DFT results

[r2SCAN-L] α-MoB2 [P6/mmm], +3% biaxial strain in the (11-20) plane, other dimensions held: density of states within about 0.2 eV of the Fermi energy = 0.577 states/eV per atom, average electron speed at the Fermi level = 5.638 10⁵ m/s, total energy per atom referenced to zero strain = 31.95 meV/atom, mean in-plane stress σ∥ (positive = tensile) = 18.61 GPa
[DFT (r2SCAN)] TiPdSi₂ [P4/mmm, No. 123], +2% biaxial strain in (001), no Poisson relaxation: density of states within about 0.2 eV of the Fermi energy = 0.476 states/eV per atom, average electron speed at the Fermi level = 4.514 10⁵ m/s, total energy per atom referenced to zero strain = 11.74 meV/atom, mean in-plane stress σ∥ (positive = tensile) = 6.459 GPa
[DFT (r2SCAN)] CoPtCu₅ [R3m, No. 160], +2.4% biaxial strain parallel to (0001): density of states within about 0.2 eV of the Fermi energy = 0.436 states/eV per atom, spin polarization near EF = -27.28 %, largest on-site spin moment = 1.998 μB, mean in-plane stress σ∥ (positive = tensile) = 7.646 GPa
[GW (G₀W₀@PBEsol)] ScV₂ [P6/mmm, No. 191], +3% biaxial strain parallel to (0001): density of states within about 0.2 eV of the Fermi energy = 0.937 states/eV per atom, average electron speed at the Fermi level = 2.601 10⁵ m/s
[DFT (PBEsol)] InGeSb [R3m, No. 160]: density of states within about 0.2 eV of the Fermi energy = 0.403 states/eV per atom, average electron speed at the Fermi level = 8.932 10⁵ m/s
[DFT (PBEsol)] IrPd₃Ni [Cm, No. 8]: density of states within about 0.2 eV of the Fermi energy = 1.667 states/eV per atom, spin polarization near EF = -1.17 %, largest on-site spin moment = 0.419 μB
[hybrid DFT (HSE06)] Ag₂Al₃ [I4/mmm, No. 139]: density of states within about 0.2 eV of the Fermi energy = 0.227 states/eV per atom
[sX-LDA] Ba₄Pt₂AuZn [P6̄m2, No. 187]: density of states within about 0.2 eV of the Fermi energy = 0.657 states/eV per atom
[BEEF-vdW] Pd₇Cu [Fm3̄m, No. 225]: density of states within about 0.2 eV of the Fermi energy = 1.716 states/eV per atom, shear modulus (VRH average) = 41.25 GPa, isotropic Young's modulus in the Voigt–Reuss–Hill (VRH) scheme = 112.8 GPa, c11 = 172.0 GPa, c12 = 126.7 GPa, c44 = 61.61 GPa
[DFT (PBEsol)] V3Re2Al [P4/mmm], on the lattice of V3Ta2Al: density of states within about 0.2 eV of the Fermi energy = 1.038 states/eV per atom, spin polarization near EF = 13.90 %, largest on-site spin moment = 0.275 μB
[DFT (r2SCAN)] VWHf₂C₄ [R3̄m, No. 166]: density of states within about 0.2 eV of the Fermi energy = 0.357 states/eV per atom
[DFT-LDA] TaRuPd₄ [F4̄3m, No. 216], in the unit cell of TaRuNi₄: density of states within about 0.2 eV of the Fermi energy = 0.778 states/eV per atom